AlB2-type YB2 (P6/mmm), Ca substituting for Y, 1 in 8 by r2SCAN+rVV10 => N(E) within ~0.4 eV of EF 0.293 states/eV per atom
Al6Mn (Cmcm), Fe_Mn, substituted fraction x = 1/4 by rev-vdW-DF2 => N(E) within ~0.4 eV of EF 0.306 states/eV per atom
Pt3NiSe8 (R-3m) by OFR2 => N(E) within ~0.4 eV of EF 0.224 states/eV per atom
PtRu2Ta (P4/mmm), Ta_Ru×, calculated in a cell of 32 atoms by r2SCAN meta-GGA => N(E) within ~0.4 eV of EF 0.683 states/eV per atom
Al4CoCu3 (P4/mmm) by SOGGA => N(E) within ~0.4 eV of EF 0.297 states/eV per atom, spin polarization near the Fermi level -9.10 %, largest local spin magnetic moment μ_spin 0.487 μB
AlPtSr2 (R3m), Sr_i×, calculated in a cell of 28 atoms by DFT (PBEsol) => N(E) within ~0.4 eV of EF 0.825 states/eV per atom
Fe5Sn (P-3m1), Sn_Fe× (next to 8 Fe and 3 Sn), calculated in a cell of 36 atoms by r2SCAN meta-GGA => N(E) within ~0.4 eV of EF 0.526 states/eV per atom, spin polarization near the Fermi level -31.44 %, largest local spin magnetic moment μ_spin 2.703 μB
FeGe2 (I4/mcm) by DFT-LDA => N(E) within ~0.4 eV of EF 0.545 states/eV per atom, spin polarization near the Fermi level -21.60 %, largest local spin magnetic moment μ_spin 1.544 μB; vs experiment: ordered moment 1 μB (for Fe, 4.2 K, approximate)
Co9TiV2 (P4/mmm) by mBEEF => N(E) within ~0.4 eV of EF 0.732 states/eV per atom
BIr (Cmcm), Cu_Ir, substituted fraction x = 1/16 by r2SCAN meta-GGA => N(E) within ~0.4 eV of EF 0.207 states/eV per atom
Cu2SbTi (P4/mmm) by DFT (PBEsol) => N(E) within ~0.4 eV of EF 0.479 states/eV per atom
Sc4Zn3Si (R-3m), neutral Sc-on-Zn antisite (next to 8 Sc, 3 Si and 3 Zn), 32-atom cell by DFT (PBEsol) => N(E) within ~0.4 eV of EF 0.826 states/eV per atom
Pt9YZr2 (P4/mmm), Nb_Zr, substituted fraction x = 1/4 by HISS => N(E) within ~0.4 eV of EF 0.164 states/eV per atom
LaRhPdSbAs (P4/nmm) by rev-vdW-DF2 => N(E) within ~0.4 eV of EF 0.435 states/eV per atom
Sc2C (P-3m1), Co substituting for Sc, 1 in 18 by r2SCAN meta-GGA => N(E) within ~0.4 eV of EF 0.691 states/eV per atom
CGaV3 (Cmcm) by r2SCAN+SOC => N(E) within ~0.4 eV of EF 0.640 states/eV per atom